Crystal, Space group, System, Functional, Workfunction [eV]
NbSn2S6, -, two-dimensional (2D) nanosheet, LDA, 6.38
orthorhombic Sc2SbS, "Pnma, no. 62", "(001)-oriented surface, d_slab = 13.1 Å", r2SCAN, 2.43
Hf4SnC2Se, P-6m2, "(11-20) surface, 8.4 Å film", HSE06, 3.69
trigonal TaMo5, "P-3m1, no. 164", "(10-10)-oriented surface, d_slab = 7.7 Å", PBEsol, 4.25
FePd2Cu, -, "(100) film, about 8 Å thick ({110} on the underlying tetragonal axes), with Ag for the outermost Cu", LDA, 4.94
trigonal Rh2Pt7, "P-31m, no. 162", "(10-10)-oriented surface, d_slab = 8.2 Å", PBEsol, 5.24
Au3Ag7, C2/m, "(100) surface, 14.4 Å film", PBEsol, 4.56
MnNi2Ga3, P4/mmm, "(110) surface, 7.7 Å film", HSE06, 4.64